Computed values

At the r2SCAN+rVV10 level, Pbam Bi2Al4O9(010) on R-3m Bi2Te2S(0001) shows an interface separation energy of 0.168 J/m², a shortest distance across the interface of 3.45 angstrom and an interface dipole Δ of 0.0224 eV.